DFT results

Lu2In3Ga3N8 [P3m1, no. 156] was studied in PBEsol, where its atomic volume equals 14 Å^3/atom.
Within r2SCAN, Pd3Pt5Ag [Imm2, no. 44] is found to have a crystallographic density Dx of 16.92 g/cm^3, an average distance from each atom to its closest neighbor of 2.774 Å, an a of 3.945 Å, a b-axis lattice constant of 8.359 Å, a cell length c of 8.348 Å and an average nearest-neighbor distance around Pt (CN = 12) of 2.785 Å.
NiPt3Cu8 [P-3m1, no. 164] was studied in PET-OMat-S (machine-learned potential) (remark: without LO-TO splitting), where its highest Γ-point phonon frequency equals 241 cm^-1.
Sc2Hf2O7 [C2/m, no. 12] (constrained to the In2Hf2O7 lattice) was studied in evGW@r2SCAN, where its calculated minimum direct band gap equals 6.808 eV.
Within GLLB-SC, ZnSiN2 [I-42d] (at 10 GPa) is found to have a calculated band gap Eg of 5.5 eV.
Hf2Co [P-3m1] was studied in PBEsol, where its formation energy equals 0.0 eV per atom.
Within PBE0, CsRb2KF4 [Imm2, no. 44] is found to have an atomic volume of 24 Å^3/atom.
Within HSE06, AlSb [P63/mmc] is found to have an electronic DOS in a window of about ±0.2 eV centered on the Fermi energy of 0.289 states/eV per atom and a ⟨vF⟩ of 8.891 10⁵ m/s.
GeS2 [I-42d, no. 122] ((110) plane strained biaxially by +2.4%, remaining dimensions unchanged) was studied in MACE-MPA-0 (machine-learned potential) (remark: without LO-TO splitting), where its highest Γ-point phonon frequency equals 349 cm^-1.
TlHfS2Cl [P21/m] (+1.5% uniaxial strain along [010]) was studied in r2SCAN, where its maximum distance from S to its first-shell neighbors equals 2.613 Å and its mean lateral strain ε_lat equals -0.394 %.
Within LDA (VWN), GeP [P-6m2] (remark: doubtful: it includes the strain energy of another functional's geometry) is found to have a ΔE relative to P-3m1 of 210.9 meV atom⁻¹.
SrPdAuSi2 [I-4m2, no. 119] (uniaxial strain ε = +2.4% along [110]) was studied in HSE06, where its calculated band gap Eg equals 0.0 eV.
Within PBEsol, Sc3CoNi2 [P4/mmm, no. 123] is found to have an electronic DOS in a window of about ±0.2 eV centered on the Fermi energy of 0.610 states/eV per atom, a spin polarisation near the Fermi level of 5.41 % and a maximum spin magnetic moment on a single atom of 0.424 μ_B.
Na2ZrF6 [P-62m, no. 189] was studied in r2SCAN, where its formation energy equals -3.6 eV per atom.
Within r2SCAN, Au7Cu [Fm-3m] is found to have a crystallographic density Dx of 17.71 g/cm^3, an average distance from each atom to its closest neighbor of 2.881 Å, an a of 8.147 Å and an average distance from the Au site to its 12 nearest neighbors of 2.881 Å.
Within TM, V8SiGe3 [P422] is found to have an atomic volume of 14 Å^3/atom.